First-principles data

PBEsol+SOC run on AcOCl [P4/nmm] finished: calculated widest gap near the Fermi level = 4.224 eV, calculated gap between filled and empty levels = 4.224 eV
DFT (PBEsol) run on MgZnSi2O6 [C2/c] finished: transverse speed of sound in a polycrystal = 4.058 km/s, elastic Debye temperature = 602.9 K
PET-OMat-S (machine-learned potential) run on Mn2Fe5Co (100) surface [I4mm, No. 107], 5.9 Å thick film finished: surface energy = 2.5 J/m²
DFT (PBEsol) run on U2Co2Al (100) surface [P4/mbm, No. 127], 10.5 Å thick film finished: mean distance to the nearest neighbour = 2.539 Å, distance between the film's outermost nuclei = 9.219 Å, shortest distance between two atoms = 2.471 Å
MS1 run on ordered InP0.75Sb0.25 [Pmm2, No. 25], Fe_In (next to 2 P and 2 Sb), substituted fraction x = 1/16 finished: net spin moment of the cell = 3 μB, largest spin moment on one atom = 2.858 μB
r2SCAN meta-GGA run on ordered GaAs0.375Sb0.625 [Pm, No. 6] finished: lattice constant a = 7.308 Å, lattice constant b = 4.219 Å, lattice constant c = 13.99 Å
rVV10 run on IrSnSe4 [C2/m, No. 12], Cl_Se (next to 1 Ir and 2 Sn), substituted fraction x = 1/24 finished: density of states within about 0.4 eV of the Fermi level = 0.583 states/eV per atom
HSE06 hybrid DFT run on WMoS2Te2, neutral S vacancy (next to 2 Mo and 1 W) in a sheet, 36-atom cell finished: calculated widest gap near the Fermi level = 1.072 eV, calculated gap between filled and empty levels = 1.072 eV
mTASK run on full-Heusler Sr2AuBi (110) surface, 13.9 Å thick film finished: calculated smallest direct gap = 1.324 eV
GAM run on ordered Ca2Ir2GaSi0.5Ge0.5 [I4mm, No. 107] finished: volume = 21 Å³ per atom
HSE12s run on Co3PtPd2 (100) surface [C2/m, No. 12], 10.9 Å thick film finished: work function = 4.3 eV
AM05 run on SrPd4Si [Pmma, No. 51], neutral V_Pd (site 1 of 3), 24-atom supercell, referenced to the pure elements (remark: doubtful: it includes the strain energy of another functional's geometry) finished: formation energy = 1.8 eV
r2SCAN meta-GGA run on Hg2ZnSTe2 [Cm, No. 8], Cl_Te (site 2 of 4), substituted fraction x = 1/12 (remark: doubtful) finished: substitution energy = -0.9 eV
r²SCAN+SOC run on La2YRhPd2Sn3 (010) surface [Amm2, No. 38], 6.5 Å thick film (remark: doubtful: it includes the strain energy of another functional's geometry) finished: surface energy = 1.2 J/m²
DFT (PBEsol) run on eta-TiNi3 (0001) surface, 10.3 Å thick film finished: surface energy = 2.5 J/m²
WC run on Hf5Ru4Ni [P4/mmm] finished: calculated band gap = 0.0 eV